Simulation summary

Cu2O(100) with 5.6 bridging OH per nm² (a model of copper's native oxide) versus amorphous SiO2 with 4.1 OH per nm², initial uptake of (ethylcyclopentadienyl)(pyrrolyl)ruthenium with no inhibitor, precursor at 10 Pa by transition-state theory on optB88-vdW//r2SCAN+rVV10 (no better than guessing on published processes) (remark: r2SCAN+rVV10 missed its lab check on sticking probabilities; first steps on ideal surfaces, not a film's selectivity; one patch of a glass that a learned potential made; the slab has a lower form; this approach missed its lab check on selectivity; uptake on SiO2 is rough; uptake on oxidised Cu may be too high) => decades of uptake selectivity, oxidised Cu over SiO₂, at 150 °C -7.1, decades of uptake selectivity, oxidised Cu over SiO₂, at 350 °C -4.5